{"compound": "chalcopyrite zinc germanium arsenide", "space_group": "I-42d", "expt.": "formation enthalpy = -73.2 kJ/mol, or -0.19 eV/atom", "method": "r²SCAN", "heat of formation [eV per atom]": -0.23}
{"compound": "LaBi5O9", "space_group": "Cm", "method": "r2SCAN with spin-orbit coupling", "r2SCAN overall share of conduction-band-edge spins along a single axis [%]": 77, "valley splitting energy at the top of the valence band with the r2SCAN meta-GGA [meV]": 1}
{"compound": "Sc2Se3", "space_group": "Fddd", "expt.": "band gap = 2.13 eV", "method": "HSE06", "calculated direct gap Eg^dir [eV]": 1.47}
{"compound": "FeRh3Al4", "space_group": "Im-3m", "system": "(110) surface", "method": "r²SCAN", "E_surf [J/m²]": 2.06}
{"compound": "Ti5GeSi2", "space_group": "Cmcm", "method": "r²SCAN", "atomic volume [A^3/atom]": 15.6}
{"compound": "YCrB4", "space_group": "Pbam", "system": "spin-unpolarized", "expt.": "YCrB4 (YCrB4 type, Pbam): density = 5.14 g/cm³", "method": "r2SCAN+rVV10", "mass density [g/cm³]": 5.27, "cohesive energy per atom [eV per atom]": 6.23}
{"compound": "Zn2VO4", "space_group": "Imma", "method": "r2SCAN+DMFT on the frontier bands at 600 K", "instantaneous on-site magnetic moment along a single axis from dynamical mean-field theory applied to the frontier bands [μB]": 1}
{"compound": "MnPt2Se6", "space_group": "P-31m", "method": "r²SCAN", "magnetic moment [μB per atom]": 0.00}
{"compound": "SrMg3Si4O12", "space_group": "C2", "method": "diffusion Monte Carlo on cohesion (with LDA's fixed nodes, against r2SCAN)", "DMC correction to E_coh [eV per atom]": -0.01}
{"compound": "LuIn", "space_group": "P4/mmm", "method": "r²SCAN", "shear elastic modulus [GPa]": 35, "elastic modulus [GPa]": 89}
{"compound": "tin telluride", "space_group": "Pnma", "method": "r2SCAN+rVV10", "magnetic moment [μB per atom]": 0.00}
{"compound": "Sr3Ga2O6", "space_group": "I4/mmm", "method": "r²SCAN", "shear elastic modulus [GPa]": 61.3, "elastic modulus [GPa]": 158}